With DFT (LDA), we obtain for a neutral P-on-Y antisite (site 3 of 3) in Y3Sc2InP6 (P3m1) (48-atom cell) a density of states within about 0.4 eV of the Fermi level of 0.230 states/eV per atom.

With r2SCAN+D3(BJ), we obtain for V_W^{0} in tungsten titanium molybdenum sulfide WTiMoS6 (P3m1, no. 156) (36-site supercell) a density of states within about 0.4 eV of the Fermi level of 0.356 states/eV per atom.

With DFT-PBEsol, we obtain for Zr2SiGe (Pmn21) a density of states within about 0.4 eV of the Fermi level of 0.303 states/eV per atom.

With DFT-PBEsol, we obtain for a two-dimensional structure of In2SbBi (remark: doubtful) a density of states within about 0.4 eV of the Fermi level of 0.270 states/eV per atom.

Calculations on Al_Ni in platinum nickel silicide PtNiSi2 (Pmn21, no. 31) (sublattice concentration 1/8) with DFT-PBE yield a density of states within about 0.4 eV of the Fermi level of 0.340 states/eV per atom.

With DFT-PBEsol, we obtain for ordered Ta0.25Nb0.75N (Imm2, no. 44) a density of states within about 0.4 eV of the Fermi level of 0.198 states/eV per atom.

Calculations on InAl3C3 (P-6m2) with DFT-r2SCAN yield a density of states within about 0.4 eV of the Fermi level of 0.205 states/eV per atom.

With DFT (LDA), we obtain for Nb_Hf in HfMoCO (P3m1, no. 156) (x_Nb = 25%) a density of states within about 0.4 eV of the Fermi level of 0.409 states/eV per atom.

Calculations on Ti_Zr^{0} in ordered Zr0.5Ti0.5N (R-3m, no. 166) (28-site supercell) with DFT-r2SCAN yield a density of states within about 0.4 eV of the Fermi level of 0.400 states/eV per atom.

With AM05, we obtain for intermetallic W3Au (Fm-3m, no. 225) a density of states within about 0.4 eV of the Fermi level of 0.998 states/eV per atom.

Calculations on Hg_Cd in intermetallic Li2CdPb (Fm-3m, no. 225) (sublattice concentration 1/8) with DFT-r2SCAN (remark: doubtful) yield a density of states within about 0.4 eV of the Fermi level of 0.270 states/eV per atom.

Calculations on V_S^{0} (site 2 of 4) in niobium tungsten molybdenum sulfide NbW2MoS8 (P-6m2, no. 187) (36-site supercell) with DFT (LDA) yield a density of states within about 0.4 eV of the Fermi level of 0.213 states/eV per atom.

Calculations on intermetallic Ca6Cu3Al20Sn (Cmm2, no. 35) with RPBE yield a density of states within about 0.4 eV of the Fermi level of 0.273 states/eV per atom.

With DFT-PBE, we obtain for V_Zr^{0} in ordered Hf0.5Zr0.5C (R-3m, no. 166) (28-site supercell) a density of states within about 0.4 eV of the Fermi level of 0.302 states/eV per atom.

Calculations on ordered InAs0.4Sb0.6 (R3m, no. 160) with DFT-PBEsol (remark: doubtful) yield a density of states within about 0.4 eV of the Fermi level of 0.063 states/eV per atom.

Calculations on the titanium nitride TiN (I4/mmm, no. 139) with DFT-PBE yield a density of states within about 0.4 eV of the Fermi level of 0.407 states/eV per atom.

Calculations on Sr2AsH (P4/mmm) (under -1% of biaxial strain in the (001) plane (on the ordered crystal's own axes)) with DFT-PBEsol yield a density of states within about 0.4 eV of the Fermi level of 0.028 states/eV per atom.

With DFT-PBEsol, we obtain for ordered Hf0.5Zr0.5N (P4/mmm, no. 123) a density of states within about 0.4 eV of the Fermi level of 0.301 states/eV per atom.

With DFT-PBE, we obtain for V_La^{0} (site 2 of 2) in intermetallic La3Al11 (C2/m, no. 12) (28-site supercell) a density of states within about 0.4 eV of the Fermi level of 0.376 states/eV per atom.

Calculations on Ag10Cu2Sn3Sb (Pm) with DFT-r2SCAN yield a density of states within about 0.4 eV of the Fermi level of 0.250 states/eV per atom.

Calculations on As_C in Si7C (P-43m, no. 215) (sublattice concentration 1/4) with DFT-PBE (remark: doubtful) yield a density of states within about 0.4 eV of the Fermi level of 0.113 states/eV per atom.

With DFT-r2SCAN, we obtain for intermetallic NiPt15 (Im-3m, no. 229) a density of states within about 0.4 eV of the Fermi level of 1.571 states/eV per atom.

Calculations on NbWS3Se (P1, no. 1) with rev-vdW-DF2 yield a density of states within about 0.4 eV of the Fermi level of 0.471 states/eV per atom.

Calculations on WMoGeSi3 (Amm2, no. 38) with DFT-r2SCAN yield a density of states within about 0.4 eV of the Fermi level of 0.117 states/eV per atom.